Within r²SCAN+rVV10, MnRuSb6 in C2/m is found to have an average Bader volume of Mn of 14.0 Å³, an average Bader volume of Ru of 19.5 Å³ and an average Bader volume of Sb of 28.4 Å³.